| Compound | Space group | Theory | Mean atomic volume [A^3/atom] |
|---|---|---|---|
| ordered LiTa0.5Nb0.5O3 | R-3, No. 148 | WC | 10.6 |